DFT results

Formula	System	Method	Remark	Ground-state partial charge on Cu from Bader analysis [e]	QTAIM charge of Cu in the presence of the core hole, including the hole's charge [e]	Peak-to-peak variation of the initial-state copper 2p3/2 shift among like atoms [eV]
clean Cu(111)	surface Cu atom (bonded to 9 Cu, and to Br of the adsorbate; level with the adsorbate-free surface's top heavy atom; one of 3 alike) beside reacted SiH2Br2 (split into BrH2Si (on Cu) and Br (on Cu)), at a coverage of 1.14/nm²	r²SCAN on r²SCAN+rVV10 geometries	other products may be lower	0.10	0.60	0.06
bare Cu2O(111)	surface Cu atom (bonded to O; 2.8 Å below the adsorbate-free surface's top heavy atom; one of 4 alike) beside reacted AlMe2Cl (split into CH3AlCl (on Cu and O) and CH3O (with O from the slab, with no bond to the surface)), coverage 0.81 per nm²	r²SCAN on r²SCAN+rVV10 geometries	another termination may be more stable; the surface is metastable, as it has a lower form; other products may be lower	0.28	0.81	0.24